Calculated properties

r2SCAN+U predicts that CaFe3Si2O8(OH) (P21/c) has a largest local spin moment inside an integration sphere of 3.94 μ_B and an energy change from the most favourable altermagnetic order to the most favourable competing order of -3.7 meV per magnetic atom.